inverse trirutile Cr2WO6 (space group P42/mnm) by r²SCAN+U → electron effective mass 1.20 electron masses
triclinic C₇H₁₅B₁₀N (space group P1̄) by r²SCAN+rVV10 → electron effective mass 4.80 electron masses